DFT results

crystal	symmetry	system	theory	ionization energy [eV]	experiment
LiF	Fm-3m	(110) surface, 4.3 Å film	HSE06@PBE	8.7	LiF (Fm-3m): ionisation energy = 12 eV (approximate value, top of F 2p valence band)
N3NaSi2(110) surface	Cmc2_1, no. 36	thickness t = 4.8 Å	LDA	4.5	-